Computed values

[r2SCAN+U and HSE06] KV(HPO3)2 [Cmc21]: max. polar LO freq. = 2557 cm⁻¹
[r2SCAN] Sc2Mo3O12 [Pbcn]: mean vibrational wavenumber of the Sc sublattice = 271 cm⁻¹, mean vibrational wavenumber of the Mo sublattice = 304 cm⁻¹, mean vibrational wavenumber of the O sublattice = 424 cm⁻¹
[r2SCAN] IrAsP [P21/c]: theoretical direct band gap with SOC = 1.33 eV
[r2SCAN with spin–orbit coupling] Ge3TeSe2 [#156], valence-band holes (remark: The undoped crystal's own electrons and holes change the coefficient by 10 μV/K or more up to 10¹⁸ per cm³ at 600 K and up to 10¹⁹ at 900 K, and the second set's often at heavier doping and lower temperature too. Those values, of which some even have their sign reversed, hang on the gap, and on giving electrons and holes the same relaxation time. r2SCAN usually makes a gap too narrow. HSE06 gives these bands a gap of 0.55 eV): maximum S²σ/τ at 300 K = 17 ×10¹⁰ W/(m K² s), maximum S²σ/τ at 600 K = 48 ×10¹⁰ W/(m K² s), maximum S²σ/τ at 900 K = 80 ×10¹⁰ W/(m K² s)